DFT results

## H-passivated Si(111) surface with one H bonded to each top-layer Si, gain peak (mostly the umbrella of CH3 bonded to Si) in the infrared difference spectrum (after less before, reacting groups only, field normal to the surface, 20 cm-1 line width) of the step Si-H* + SiMe3(NMe2) → Si-SiMe3* + HNMe2, in-plane cell area of 1.2 nm²
r2SCAN+rVV10 results
remark: not checked against measurements; this method's intensities are noisy on Si and Ge, and weak ones by twofold or more; the product may have lower forms
increase in infrared intensity per cell (equivalent single line of the same height): 2.8 km/mol